Calculated properties

bare (-111) surface of monoclinic ZrO<sub>2</sub>, F atom (bonded to Zr of the surface) of the adsorbed product of the step WF5* → WF4* + F* (earlier: WF6 dissociates at its bond to F), coverage 0.75 per nm² by r2SCAN+rVV10 (remark: the product may have lower forms) -> F(adsorbate)-Zr(surface) bond distance 1.94 angstrom, vertical distance above the highest heavy atom of the adsorbate-free surface 0.6 angstrom